Crystal, Case, Functional, Remark, Jump distance [Å], max. net displacement of a matrix atom in the diffusion jump [Å], "Diffusion barrier of that individual hop from its less stable site, with coarser settings [eV]", "Hopping barrier for that one jump from its deeper minimum, using coarser settings [eV]"
Ga₂O₃ glass, "one Ne atom, at one cell's bottleneck, in a ring of 4 Ga and 4 O atoms, centred 1.59 Å from the nearest atom of the undisturbed glass, closest contact Ne to O 2.20 Å", r2SCAN+rVV10, a learned potential made the glass, 3.3, 0.3, 1.24, 1.35
Y₂Si₂O₇ glass, "one H2O molecule, at one cell's bottleneck, in a ring of 3 Y, 3 Si and 6 O atoms, centred 1.67 Å from the nearest atom of the undisturbed glass, closest contact H to O 1.72 Å", r2SCAN+rVV10, "a learned potential made the glass; for the intact gas, which may also react with the glass; a lower path may be missing", 2.6, 0.7, 0.10, 1.27
CaMgSi₂O₆ glass, "one triplet O2 molecule, at one cell's bottleneck, in a ring of 2 Ca, 1 Mg, 4 Si and 7 O atoms, centred 2.2 Å from the nearest atom of the undisturbed glass, closest contact O to O 2.40 Å", r2SCAN+rVV10, a learned potential made the glass; bonds of the glass change; the search can miss sites where the gas takes an electron or reacts, 7.0, 0.1, 1.23, 1.31
MgAl₂O₄ glass, "one N2 molecule, at one cell's bottleneck, in a ring of 3 Al, 2 Mg and 5 O atoms, centred 1.63 Å from the nearest atom of the undisturbed glass, closest contact N to O 2.28 Å", r2SCAN+rVV10, a learned potential made the glass; bonds of the glass change; a lower path may be missing, 2.8, 2.4, 0.26, 2.46
"amorphous SiO2 of ordinary density, built by bond switching", "one NO molecule, at one cell's bottleneck, in a ring of 9 Si and 9 O atoms, centred 2.1 Å from the nearest atom of the undisturbed glass, closest contact N to O 2.42 Å", r2SCAN+rVV10, the glass is a bond-switching model; the search can miss sites where the gas takes an electron or reacts, 6.2, 0.0, 0.97, 0.99
ZrSiO₄ glass, "one Kr atom, at one cell's bottleneck, in a ring of 1 Zr, 6 Si and 7 O atoms, centred 1.67 Å from the nearest atom of the undisturbed glass, closest contact Kr to O 2.67 Å", r2SCAN+rVV10, a learned potential made the glass, 5.6, 1.1, 0.80, 3.07